Calculated properties

Ag, thin (0001)-oriented layer, about 14 Å thick, with Ni for the outermost Ag / LDA / electronic density of states near the Fermi level (within about 0.2 eV): 1.217 states/eV per atom / spin polarization near E_F: -70.42 %
fluorite-type CoSi2 (space group Fm-3m), (111) surface, 15.3 Å film / PBE / electronic density of states near the Fermi level (within about 0.2 eV): 0.457 states/eV per atom
WTe2 (space group Pmn21), sheet, 2 layers / LDA / electronic density of states near the Fermi level (within about 0.2 eV): 0.201 states/eV per atom
CuFe(110) surface (space group P4/mmm, tetragonal), 3.5 Å film / LDA (VWN) / electronic density of states near the Fermi level (within about 0.2 eV): 1.077 states/eV per atom / spin polarization near E_F: -72.16 % / largest atomic spin magnetic moment: 2.632 μB
Ti3ZrN4(010) surface (space group C2/m, monoclinic), 6.1 Å film / PBEsol / electronic density of states near the Fermi level (within about 0.2 eV): 0.486 states/eV per atom
tetragonal MoO2(100) surface, 9.3 Å film / LDA / electronic density of states near the Fermi level (within about 0.2 eV): 0.708 states/eV per atom / spin polarization near E_F: 6.68 % / largest atomic spin magnetic moment: 0.779 μB
hcp Sc (space group P63/mmc), (0001) surface, 7.6 Å film / rSCAN / electronic density of states near the Fermi level (within about 0.2 eV): 2.372 states/eV per atom
face-centered cubic Al / WC / electronic density of states near the Fermi level (within about 0.2 eV): 0.393 states/eV per atom / average Fermi velocity: 14.96 10⁵ m/s
NiSi(100) surface (space group Pmmn, orthorhombic), 7.4 Å film / r2SCAN / electronic density of states near the Fermi level (within about 0.2 eV): 0.416 states/eV per atom
Sb, thin (0001)-oriented layer, about 15 Å thick / PBEsol (remark: doubtful) / electronic density of states near the Fermi level (within about 0.2 eV): 0.128 states/eV per atom
TiZrSe2Te2 (space group Pm, monoclinic) / optB86b-vdW / electronic density of states near the Fermi level (within about 0.2 eV): 0.318 states/eV per atom
CuCoCr(010) surface (space group Imm2, orthorhombic), 8.7 Å film / LDA (remark: doubtful) / electronic density of states near the Fermi level (within about 0.2 eV): 1.489 states/eV per atom
AgAu, thin (11-20)-oriented layer, about 9 Å thick ({110} on the underlying cubic axes), with Mg for the outermost Ag / LDA / electronic density of states near the Fermi level (within about 0.2 eV): 0.307 states/eV per atom
Ru2CSi (space group P21), (100) surface, 13.2 Å film / PBE / electronic density of states near the Fermi level (within about 0.2 eV): 0.469 states/eV per atom
NiSi2 (space group Fm-3m, cubic) / WC / electronic density of states near the Fermi level (within about 0.2 eV): 0.304 states/eV per atom / average Fermi velocity: 6.848 10⁵ m/s
MoWSi4, thin (100)-oriented layer, about 8 Å thick ({001} on the underlying tetragonal axes) / PBE / electronic density of states near the Fermi level (within about 0.2 eV): 0.549 states/eV per atom
α-Nb2C(100) surface (space group Pnma, orthorhombic), 5.4 Å film / PBEsol / electronic density of states near the Fermi level (within about 0.2 eV): 0.976 states/eV per atom
alpha-WSi2(101) surface, 14.8 Å film / LDA / electronic density of states near the Fermi level (within about 0.2 eV): 0.373 states/eV per atom
Nb2AsP (space group Imm2), (010) surface, 8.5 Å film / PBE / electronic density of states near the Fermi level (within about 0.2 eV): 0.702 states/eV per atom
SnCuAg2(100) surface (space group Pmn21, orthorhombic), 9.2 Å film / PBEsol / electronic density of states near the Fermi level (within about 0.2 eV): 0.235 states/eV per atom
MgIn (space group P4/mmm), (110) surface, 14.0 Å film / PBE / electronic density of states near the Fermi level (within about 0.2 eV): 0.467 states/eV per atom
PdFe(11-20) surface (space group R-3m, rhombohedral), 6.7 Å film / PBE / electronic density of states near the Fermi level (within about 0.2 eV): 0.903 states/eV per atom / spin polarization near E_F: -62.68 % / largest atomic spin magnetic moment: 3.140 μB
InHg2AgY4(11-20) surface (space group R-3m, rhombohedral), 5.2 Å film / r2SCAN (remark: doubtful) / electronic density of states near the Fermi level (within about 0.2 eV): 1.133 states/eV per atom
FeNaAs(100) surface (space group P4/nmm, tetragonal), 7.7 Å film / LDA (remark: doubtful) / electronic density of states near the Fermi level (within about 0.2 eV): 1.187 states/eV per atom